{"compound": "PtPdS4", "space_group": "P2/m", "system": "sheet, 2 layers", "method": "rev-vdW-DF2", "IP [eV]": 5.8}
{"compound": "SnGeSTe", "space_group": "R3m", "system": "(11-20)-oriented surface, slab thickness = 4.1 Å", "method": "PBEsol", "IP [eV]": 4.8}
{"compound": "α-PbO2-type GeO2", "space_group": "Pbcn", "system": "(001)-oriented surface, slab thickness = 4.8 Å", "method": "PBE0@PBE", "IP [eV]": 9.5}
{"compound": "AlAs", "system": "(110)-oriented surface, slab thickness = 4.0 Å", "expt.": "AlAs (F-43m): ionisation energy = 6 eV", "method": "r²SCAN", "IP [eV]": 6.0}
{"compound": "Al8Te2Se3S3", "space_group": "Cm", "system": "2D slab, 2-layer-thick film", "method": "r2SCAN+D3(BJ)", "remark": "doubtful", "IP [eV]": 5.4}
{"compound": "CdHgS2", "system": "(11-20) film, about 8 Å thick, with Se for the outermost S", "method": "HSE06", "IP [eV]": 6.3}
{"compound": "ZnF2", "system": "(001)-oriented film, approximately 8 Å thick, with Hg on the outermost Zn sites", "method": "LDA", "IP [eV]": 7.1}
{"compound": "NaH", "space_group": "Fm-3m", "system": "(001)-oriented surface, slab thickness = 16.8 Å", "method": "r²SCAN", "IP [eV]": 4.4}
{"compound": "wurtzite GaAs", "system": "(10-10)-oriented surface, slab thickness = 3.4 Å", "expt.": "GaAs (F-43m): ionisation energy = 5.4 eV (clean surface prepared in UHV, approximate)", "method": "HSE06@PBE", "IP [eV]": 5.7}
{"compound": "HfSiO4", "space_group": "F-43m", "system": "(110)-oriented surface, slab thickness = 8.7 Å", "method": "PBE", "IP [eV]": 5.8}
{"compound": "ordered Mg0.6Zn0.4O", "space_group": "C2/m", "system": "(100)-oriented surface, slab thickness = 12.9 Å", "method": "r²SCAN", "IP [eV]": 5.0}
{"compound": "ordered Ga0.5Al0.5As", "space_group": "Pmn21", "system": "(100)-oriented surface, slab thickness = 8.1 Å", "method": "HSE06", "IP [eV]": 5.8}
{"compound": "ordered Hf0.5Ti0.5O2", "space_group": "P21212", "system": "(010)-oriented surface, slab thickness = 7.6 Å", "method": "HSE06", "IP [eV]": 7.5}
{"compound": "YSc4N5", "space_group": "C2/m", "system": "(100) surface, 9.3 Å film", "method": "PBEsol", "IP [eV]": 3.8}
{"compound": "ordered In0.5Ga0.5Se", "space_group": "R3m", "system": "2D slab, 3-layer-thick film", "method": "PBE+D3(BJ)", "remark": "doubtful", "IP [eV]": 5.1}
{"compound": "hexagonal Na3Sb", "system": "(0001)-oriented surface, slab thickness = 9.5 Å", "expt.": "Na3Sb (P63/mmc): ionisation energy = 3.1 eV (film, photoelectric threshold energy, photoemission threshold)", "method": "r²SCAN", "IP [eV]": 2.9}
{"compound": "ordered InSe0.5S0.5", "space_group": "Pmn21", "system": "(100)-oriented surface, slab thickness = 8.2 Å", "method": "SCAN", "IP [eV]": 6.0}
{"compound": "pyrite-type CdSe2", "space_group": "Pa-3", "system": "(001) surface, 6.7 Å film", "method": "PBE", "IP [eV]": 5.1}
{"compound": "monoclinic ZrO2", "space_group": "P21/c", "system": "(010) surface, 7.8 Å film", "method": "LDA", "IP [eV]": 4.0}
{"compound": "AgBP2S6", "space_group": "C2", "system": "2D slab, 1-layer", "method": "r2SCAN+rVV10", "IP [eV]": 5.9}
{"compound": "Ruddlesden-Popper Sr2TiO4", "system": "(001)-oriented surface, slab thickness = 18.8 Å", "method": "WC", "IP [eV]": 3.6}
{"compound": "GaAlP2", "space_group": "R3m", "system": "(11-20) surface, 7.8 Å film", "method": "RPBE", "IP [eV]": 5.4}
{"compound": "MgO", "space_group": "F-43m", "system": "(110) surface, 8.0 Å film", "expt.": "MgO (Fm-3m): ionisation energy = 9.1 eV (UPS)", "method": "LDA", "IP [eV]": 5.7}
{"compound": "Bi2SSe2", "space_group": "R-3m", "system": "2D slab, 1-layer", "method": "HSE06@PBE", "IP [eV]": 6.3}